Calculated properties

Formula & Case & Method & Remark & Result \\
\hline
Ru(0001) (clean surface) & reaction MoO2Cl2 → MoOCl2* + O* at a full inhibitor layer of trimethoxy(propyl)silane (bound by Si(nPr)(OMe)3 → SiC6H15O3* + ½ H2; 1.9 per nm²), simulation cell cross-section 1.57 nm² & r2SCAN+rVV10 & not checked against measurements; the inhibitors move aside, over an unknown barrier & reaction energy (from the separated reactants to the adsorbed products) -2.82 eV \\
elementary step cyclo[C(CHC)CCCHCHCH]* → cyclo[C(CC)CCCHCHCH]* + H* on the Mo(321) surface & - & RPBE//rev-vdW-DF2 & not checked against measurements & reaction energy (each species adsorbed separately) -0.18 eV \\